DFT results

Si0.5Ge0.5(100) (2×1) reconstruction with one H on each atom of the dimers, etch step (*Ge)2(*SiH)GeH + HF(g) + HF(g) → (*Ge)2(*SiH)GeF + HF(g) + H2(g) (HF replacing H, with a second HF as the proton's relay), lateral cell area of 1.22 nm² by rev-vdW-DF2//r2SCAN+rVV10 (remark: not checked against measurements; one random arrangement of the alloy) => co-adsorption energy of both molecules before reaction (negative if bound) -0.51 eV, reaction energy (from the separated reactants to the separated products) -0.40 eV, reaction energy (from the separated reactants to the adsorbed products, before desorption) -0.88 eV, desorption energy of both gaseous products 0.48 eV
bare anatase TiO2(101) slab, etch step *TiBr + HBr(g) → *TiBr-Br + H (on 1 O) (HBr splitting its H-Br bond; once the site has reacted with 1 HBr), periodic slab with a lateral area of 1.16 nm² by HSE06-D3(BJ)//r2SCAN+rVV10 => calculated gap of the thin slab with its surface states (before the step) 2.89 eV, highest occupied level of the slab (before the step, relative to vacuum) -7.79 eV, lowest unoccupied level of the slab (before the step, relative to vacuum) -4.91 eV
amorphous phase of In-Ga-Zn-O with 5:1:6 cation stoichiometry, O atom (bonded to 2 In and 1 Zn at 1.93 to 2.19 Å), non-defective cell, melt-quench realization 3 by DFT (r2SCAN) (remark: such values missed their lab check; a learned potential made the glass) => quadrupole coupling C_Q of ¹⁷O 4.22 MHz, field-gradient asymmetry η 0.72
gas-phase reaction e + MnCl(CO)5 → Mn(CO)5 + Cl⁺ + 2e by r2SCAN-D4//ωB97X-D3(BJ) (remark: not checked against measurements; the double hybrid and the other functionals disagree) => thermochemical threshold energy at 0 K 16.08 eV
bare W(110), reaction [CH3S]* + HfCl4 → Cl* + [CH3S]HfCl3 at a full inhibitor layer of methanethiol (bound by MeSH → CH3S* + ½ H2; 8.1 per nm²), less one molecule per cell,, 1.48 nm² cell by optB88-vdW//r2SCAN+rVV10 (remark: not checked against measurements; the reference layer relaxed to a lower form) => reaction energy (from the separated reactants to the separated products) 1.11 eV
reaction MoH2Cp2* → MoH2(cyclo[CCHCHCHCH])(Cp)* + H* on Mo(110) precovered with 4.6 H per nm², simulation cell of 1.75 nm² in the surface plane by rev-vdW-DF2 => C-H distance in the transition state (breaking bond) 1.52 Å, magnitude of the transition state's imaginary frequency (rigid slab) 1125 cm-1, net Bader charge on the adsorbate in the transition state -1.55 e, zero-point correction to the forward barrier -0.20 eV
CuAl (C2/m), randomly located copper vacancy defects (V_Cu), concentration 12% on the copper sublattice, 6.0 per 100 sites overall by r2SCAN on PBEsol geometries => density of states at the Fermi level 0.21 states/(eV atom)
surface reaction HCOOH(ads) + O(ads) → HCOO(ads) + OH(ads) on Ru(10-15) by optB88-vdW//rev-vdW-DF2 (remark: the same calculation in rev-vdW-DF2 missed its lab check; the barrier may be too low, as DFT didn't follow the whole path) => activation barrier from the separately adsorbed reactants 0.36 eV
the gas-phase dissociative electron attachment e⁻ + MoCpH → MoCp + H⁻ by CCSD(T)//ωB97X-D3(BJ) (remark: not checked against measurements; some of this molecule's thresholds have a large triples correction; a ground state's spin is unsure) => thermochemical threshold energy at 0 K 2.48 eV
BN (F-43m), magnesium-for-boron substitution (Mg_B), q = -1, n_def = 1 × 10²⁰ cm⁻³, no scattering by free carriers by r2SCAN + T-matrix and Boltzmann transport (remark: this method missed its lab check on dopants that give free carriers) => lattice thermal conductivity at 300 K (with only the defect's mass change) 575 W/(m K)
rutile SnO2 (P42/mnm), hafnium-for-tin substitution (Hf_Sn) by DD-RSH-CAM (remark: this charge state isn't settled) => distance from the Hf atom to its nearest neighbour, O (charge +2) 1.96 Å, displacement of the Hf atom from the lattice site (charge +2) 0.34 Å, distance from the Hf atom to its nearest neighbour, O (charge +1) 1.98 Å, displacement of the Hf atom from the lattice site (charge +1) 0.19 Å, distance from the Hf atom to its nearest neighbour, O (charge 0) 2.09 Å, displacement of the Hf atom from the lattice site (charge 0) 0.00 Å
bare (0001) face of cobalt, reaction MoCl5 → MoCl4* + Cl* at a full inhibitor layer of acetylacetone (enol) (bound by Hacac → C5H7O2* + ½ H2; 2.7 per nm²), lateral cell area: 1.47 nm² by rev-vdW-DF2//r2SCAN+rVV10 (remark: not checked against measurements; the top may be a constrained point on the way into the layer) => transition-state energy (relative to the separated reactants) -0.68 eV
amorphous phase of In-Ga-Zn-O with 1:1:4 cation stoichiometry, O atom (bonded to 2 Ga and 1 Zn; 4.00 Å from the defect) at an O vacancy holding two H (charge 0; as two H on metals; the missing O was bonded to 4 Zn; nearest metals Zn at 1.9 Å, Zn at 2.0 Å, Zn at 2.1 Å, Zn at 2.1 Å and Zn at 3.7 Å) by HSE06 on r2SCAN geometries (remark: such values missed their lab check; a learned potential made the glass; includes a lasting rearrangement of the glass) => quadrupole coupling C_Q of ¹⁷O 5.31 MHz
second transition state for hydrolysis of the Si–N bond in the SiCN cluster model Si(CH3)(NH2)2-NHSiH3 in water, 3 further explicit waters, in pure water, associative path; at this point: H transfer by ωB97M-V/SMD//B3LYP-D4 => Si-N Wiberg bond order (bond to the leaving group) 0.50, intrinsic atomic orbital charge on the central Si 1.66 e, intrinsic atomic orbital charge on the leaving N -1.02 e
interstitial H near the interface of SiO2 on Si0.75Ge0.25(001) strained to Si, 3.9 Å into the Si0.75Ge0.25 from interface 2, bonded to 2 Si at charge +1, bonded to 1 Si at charge -1 by HISS (remark: one site in one model; the same calculation in HSE06 missed its lab check) => effective correlation energy U (charge 0) -0.13 eV
non-crystalline HfO2 with 6.7 surface OH groups per square nanometer, reaction OH* + Hthd → thd* + H2O (Hthd = 2,2,6,6-tetramethyl-3,5-heptanedione (enol)), lateral cell area: 2.39 nm² by ωB97M-V//r2SCAN+rVV10 (remark: not checked against measurements; one patch of a glass that a learned potential made; other bonds change too) => reaction energy (from the separated reactants to the separated products) -0.73 eV, desorption energy of the gaseous product 0.88 eV
surface-bound Ta(CO)2 on aluminum-terminated Al3Ta(110) by RPBE//rev-vdW-DF2 (remark: the same calculation in rev-vdW-DF2 missed its lab check) => formation energy (against Ta(s), CH4(g), H2O(g) and H2(g)) 4.04 eV
clean TiN(100) surface, reaction Ru(C6H6)(chd) → Ru(chd)* + C6H6* (Ru(C6H6)(chd) = (benzene)(1,3-cyclohexadiene)ruthenium) at a full inhibitor layer of butanethiol (bound by BuSH → C4H9S* + ½ H2; 5.6 per nm²), less one molecule per cell,, lateral cell area: 1.78 nm² by rev-vdW-DF2//r2SCAN+rVV10 (remark: not checked against measurements; from a constrained structure, not a true saddle; its electronic state is in doubt; the inhibitors move aside, over an unknown barrier; the reference layer relaxed to a lower form) => transition-state energy (relative to the separated reactants) 3.97 eV, activation barrier (from the adsorbed state) 4.52 eV, shift of the transition-state energy by the inhibitor (inhibited less uninhibited surface, each at its best site) 4.66 eV
P42/nmc-phase ZrO2 whose cation sites are 18.8% Bi and whose O sites are 4.69% vacant, the vacancies compensating the dopant, no applied stress, one SQS realization with cell contents Zr26Bi6O61 by r2SCAN+rVV10 => effective coordination number of Bi 5.8, mean bond length of Bi 2.298 Å, effective coordination number of Zr 6.6, mean bond length of Zr 2.154 Å, effective coordination number of O 3.3, mean bond length of O 2.169 Å
SiCl3N(CH3)2 adsorbed on the Co/Si termination of CoSi2(110) by detailed balance with unit sticking on r2SCAN+rVV10//rev-vdW-DF2 (remark: the same calculation in rev-vdW-DF2 missed its lab check on binding energies) => log10 of the desorption rate constant in s⁻¹ (200 °C) 9.5, log10 of the desorption rate constant in s⁻¹ (300 °C) 10.8, log10 of the desorption rate constant in s⁻¹ (400 °C) 11.7
gas-phase reaction InH3(OMe2) → InH3 + Me2O by a collision-limit estimate on r2SCAN-D4//PBE0-D3(BJ) (remark: not checked against measurements) => log10 of an upper bound on the high-pressure rate constant in s⁻¹ (200 °C) 9.9, log10 of an upper bound on the high-pressure rate constant in s⁻¹ (300 °C) 11.0, log10 of an upper bound on the high-pressure rate constant in s⁻¹ (400 °C) 11.7
GaEt3 adsorbed on bare NiAl(110), molecular adsorbate, areal density 1.08 nm⁻² by r2SCAN+rVV10 (remark: at best metastable, as a reacted form is lower in r2SCAN+rVV10) => net Bader charge on the adsorbate -0.56 e, work function change on adsorption -0.64 eV
brookite TiO2 with 7 Sn for Ti in 8 formula units, one quasi-random cell, stress-free by DFT (LDA) (remark: the same calculation in r2SCAN+rVV10 missed its lab check; these methods wrongly put other TiO2 phases below rutile; the brookite cell's phonons weren't tested) => energy relative to the rutile phase 152.0 meV per formula unit
aqueous conversion of [Ti(C6H4O2)2(H2O)2] (distorted octahedral, singlet, ligand bound by 4 phenolic O) to [Ti(C6H4O2)(C6H5O2)(OH)(H2O)2] (octahedral, singlet, ligand bound by 3 phenolic O, protonated at phenolic O), balanced by liquid water; ligand, in any protonation state: catecholate by PBE0-D3(BJ)/SMD//B3LYP-D4 with no outer waters (remark: not checked against measurements) => standard Gibbs energy change at 25 °C 11.5 kJ/mol